Task: estimate the transition-state theory on ωB97M-V//r²SCAN+rVV10 result for trichloro(propyl)silane adsorbed on OH-terminated amorphous Al2O3 (7.2 OH nm⁻²) (supercell area of 1.11 nm²) (remark: not checked against measurements; includes a surface proton's move; one patch of a glass that a learned potential made; the slab has a lower form).
Answer: activation energy for molecular desorption from the Arrhenius equation at 250 °C 0.92 eV, log10 of the rate coefficient for molecular desorption in s⁻¹ at 150 °C 7.6, log10 of the rate coefficient for molecular desorption in s⁻¹ at 250 °C 9.7, log10 of the rate coefficient for molecular desorption in s⁻¹ at 350 °C 11.1 and log10 of the rate coefficient for molecular desorption in s⁻¹ at 450 °C 12.1

Q: What does RPBE + harmonic transition-state theory on rescaled r²SCAN geometries and vibrations give for migration of the chlorine interstitial in ZrN (zirconium mononitride) [Fm-3m] (stable configuration: substitutional Cl on the N sublattice plus the ejected N atom) (remark: not checked against measurements; the small cell strains the interstitial, raising its energy; the small cell strains the saddle, raising its energy; most of the impurity would be trapped at vacancies, so a measured diffusivity would be lower)?
A: The log10 diffusivity (m²/s, T = 100 °C) is -33.6, the log10 diffusivity (m²/s, T = 400 °C) is -21.8, the log10 diffusivity (m²/s, T = 800 °C) is -16.3, the activation energy for diffusion from the Arrhenius slope at 400 °C is 1.96 eV and the log10 of the diffusion pre-exponential factor D0 (m²/s) at 400 °C is -7.1.

Q: What does RPBE on r²SCAN+rVV10 geometries give for one Ti adatom on freestanding intact graphene with the in-plane lattice expanded by 4% biaxially (remark: the same calculation in r2SCAN+rVV10 missed its lab check)?
A: The E_bind at the most favourable binding site, free-atom reference, positive when bound is 1.59 eV and the relative energy of the permeation transition state (reference: isolated atom) is 3.93 eV.

Q: What does r2SCAN meta-GGA give for interstitial Co in Ta3N5 [Cmcm] (remark: this charge state isn't settled)?
A: The nearest-neighbour distance dNN of Co (neighbour: N), charge +2 is 1.96 angstrom.

Q: What does RPBE give for platinum at the ruthenium position in RuAl (ruthenium aluminide) [Pm-3m] (remark: not checked against measurements)?
A: The formation energy above that of the most favorable Pt site, at the Ru-rich extreme where the formation energy of a native defect falls to zero is 0.00 eV, the formation energy above that of the most favorable Pt site, at the Al-rich extreme where the formation energy of a native defect falls to zero is 0.00 eV and the formation energy relative to the most stable Pt site, at the midpoint of the chemical potential range is 0.00 eV.

Task: estimate the r2SCAN meta-GGA result for an O atom (bonded to 2 In and 1 Ga; 3.31 Å from the defect) at interstitial H (charge +1; as a hydroxyl; nearest metals In at 2.6 Å, Ga at 2.6 Å, In at 3.0 Å, Ga at 3.0 Å and Zn at 3.5 Å) in a-InGaZnO4 at a low density of 5.53 g/cm³ (remark: not checked against measurements; a learned potential made the glass; includes a lasting rearrangement of the glass; without the cell's charged background, about 0.2 eV higher per unit of positive charge; with the core hole its sign may differ).
Answer: initial-state O 1s core-level binding energy shift relative to the O average in the defect-free film 0.27 eV and initial-state O 1s core-level shift (CLS) from the same atom's binding energy in the pristine structure -0.03 eV

Task: estimate the HSE06 on r²SCAN geometries result for an O atom (bonded to 2 Ga at 1.79 to 1.81 Å) in indium gallium oxide (amorphous, 1 In per 5 Ga) (pristine, quenched model 1) (remark: such values missed their lab check; a learned potential made the glass).
Answer: ¹⁷O QCC (C_Q) 5.48 MHz

Task: estimate the HSE06 ΔSCF on r²SCAN+rVV10 geometries result for an F atom (in F3S; bonded to S; F-S 1.75 Å; one of 2 alike) of reacted SF6 (split into F3S (on Si) and 3 × F (on Si)) on bare Si(100), with buckled dimers (p(2×2)) (coverage 0.85 per nm²) (remark: its lab check passed, but had no case like this; other products may be lower).
Answer: F 1s core ionization energy (relative to the vacuum level of the surface with no adsorbate, calibrated using one experimental peak) 689.17 eV

Q: What does r²SCAN+rVV10 give for the reaction O-H* + Hf(NO3)4 → O-Hf(NO3)3* + HNO3 on SiOCH, modeled as methylated amorphous SiO2 with 2.8 Si-CH3 and 1.4 OH per nm² (supercell area of 1.45 nm²) (remark: one patch of a glass that a learned potential made; other bonds change too; the product isn't quite the equation's; the slab may have a lower form)?
A: The Hf–O bond length of the newly formed bond in the product is 1.91 angstrom.

Q: What does transition-state theory with Eckart tunneling on ωB97M-V//ωB97X-D3(BJ) give for the ligand-exchange channel of the gas-phase ZrCl4 + SiH3N(CH3)2 reaction leading to Zr(N(CH3)2)Cl3 + SiH3Cl (remark: not checked against measurements)?
A: The log10 P_rxn (per collision, T = 100 °C, high-pressure limit) is -9.4, the log10 P_rxn (per collision, T = 200 °C, high-pressure limit) is -8.7, the log10 P_rxn (per collision, T = 300 °C, high-pressure limit) is -8.2 and the log10 P_rxn (per collision, T = 400 °C, high-pressure limit) is -7.8.

Task: estimate the scalar-relativistic MP2 result for the isolated neutral P–Tc diatomic system (ΔE = E_pair − ΣE_atom, lowest electronic state identified) (remark: not checked against measurements).
Answer: energy relative to the separated atoms at R = 1.8 Å -2.006 eV and energy relative to the separated atoms at R = 2 Å -3.568 eV

Q: What does B3LYP-D4/C-PCM with 12 explicit outer waters give for the aqueous [RuF2(H2O)4]²⁺ ion (octahedral coordination, spin triplet) (remark: a structure keeps a stray imaginary mode)?
A: The av. Ru–F bond distance is 1.877 angstrom, the average ruthenium–water bond length is 2.026 angstrom, the total number of HBs donated to the outer solvating waters is 8 and the no. of H-bonds accepted from outer H₂O is 1.

Task: estimate the one-shot HSE06 on r²SCAN+rVV10 orbitals and geometries result for a free-standing (110) slab of monoclinic (P21/c) ZrO2 with 8 cation layers (each face losing 1 O per 39 Å² and gaining 2 F for every O lost) (remark: not checked against measurements).
Answer: γ_surf (mean of both faces, relative to the crystal and free HF and H2O at 0 K) 0.3 J m⁻², excess energy over the bulk monoclinic (P21/c) polymorph and free HF and H2O molecules at 0 K 77.9 meV per cation, formation energy of the F-substituted slab from the clean slab and HF with loss of H2O, per O replaced by 2 F (negative if favourable) -2.679 eV and change in ionization potential relative to the bare film (from the bulk VBM, averaged over both surfaces) 2.24 eV

Task: estimate the RPBE//r²SCAN+rVV10 result for HfCl4 adsorbed on bare CoSi2(111), ending in a Si-Co-Si trilayer (1.10 nm² cell) (remark: not checked against measurements).
Answer: E_ads of the molecule (negative = bound) 0.56 eV

Task: estimate the r²SCAN-D4//PBE0-D3(BJ) result for the gas-phase reaction Ir(hfac)(chd) → Ir(hfac) + chd (chd: 1,3-cyclohexadiene, hfac: hexafluoroacetylacetonato) (remark: not checked against measurements).
Answer: bond dissociation enthalpy (BDE) at 298 K 417.0 kJ/mol

Q: What does LAK on r²SCAN geometries give for a Ga atom (neighbours O at 1.78, 1.88, 1.91 and 1.94 Å; nearest metal Ga at 2.79 Å; 1.91 Å from the defect) at an O vacancy (charge +1; the missing O was bonded to 3 Ga; nearest metals Ga at 1.8 Å, Ga at 1.8 Å, Ga at 1.9 Å, Ga at 3.4 Å and Ga at 3.5 Å) in am-Ga2O3 (remark: a learned potential made the glass; this form is never the stable one in HSE06)?
A: The s-orbital spin population in the atom's PAW sphere is 0.000 electrons, the spin-up minus spin-down p occupancy of the atom's PAW sphere is 0.003 electrons and the net spin of d character in the atom's projector augmented-wave sphere is 0.008 electrons.